Computed values

crystal & space group & system & functional & specific surface energy [J/m2] \\
\hline
SrMg2Rh & Cmcm & (0 4 1) face & r2SCAN meta-GGA & 0.74 \\